First-principles data

indium gallium arsenide (In4GaAs5) (I-4, tetragonal) / DFT-LDA (remark: doubtful: it includes the strain energy of another functional's geometry) / enthalpy of formation -0.23 eV per atom
zirconium titanium tin silicide (ZrTi6Sn2Si2) (R3m, rhombohedral) / DFT (PBEsol) / enthalpy of formation -0.54 eV per atom
LaPdCuSn2 (P4/nmm) / MACE-MPA-0 (machine-learned potential) / enthalpy of formation -0.66 eV per atom
BiC2Sc4Zn (P-6m2, hexagonal) / MACE-MPA-0 (machine-learned potential) / enthalpy of formation -0.56 eV per atom
intermetallic Ni2AuSn (I4/mmm, tetragonal) / HSE06 hybrid DFT (remark: doubtful: it includes the strain energy of another functional's geometry) / enthalpy of formation -0.11 eV per atom
I2O4Pb3Te (Amm2, orthorhombic) / DFT (PBEsol) / enthalpy of formation -1.12 eV per atom
SbSe (C2/m), sheet, 1 layer / r2SCAN+rVV10 (remark: doubtful: it includes the strain energy of another functional's geometry) / enthalpy of formation -0.06 eV per atom
hafnium titanium selenide (Hf2TiSe6) (P-31m, trigonal), two-dimensional structure, 1L nanosheet / rVV10 / enthalpy of formation -1.10 eV per atom
tantalum molybdenum chromium nitride (Ta2MoCrN4) (P-6m2, hexagonal) / vdW-DF2 (remark: doubtful: it includes the strain energy of another functional's geometry) / enthalpy of formation -0.66 eV per atom
vanadium germanide (VGe2) (P6222, hexagonal) / BLYP (remark: doubtful: it includes the strain energy of another functional's geometry) / enthalpy of formation 0.16 eV per atom
intermetallic BaMg2AgZn (I4mm, tetragonal) / r2SCAN+SOC / enthalpy of formation -0.18 eV per atom
lead mercury selenide (Pb5HgSe6) (C2/m, monoclinic) / HSE06 hybrid DFT (remark: doubtful: it includes the strain energy of another functional's geometry) / enthalpy of formation -0.51 eV per atom
yttrium iron fluoride (YFeF6) (C2/m, monoclinic) / DFT (PBEsol) / enthalpy of formation -3.04 eV per atom
Sn6TeS8 (Cm) / PET-OMAD-S (machine-learned potential) (remark: doubtful: it includes the strain energy of another functional's geometry) / enthalpy of formation -0.40 eV per atom
MgY2Ga2 (P4/mbm) / HSE06 hybrid DFT (remark: doubtful: it includes the strain energy of another functional's geometry) / enthalpy of formation -0.64 eV per atom
HfSi3O8 (Immm) / SevenNet-l3i5 (machine-learned potential) / enthalpy of formation -2.69 eV per atom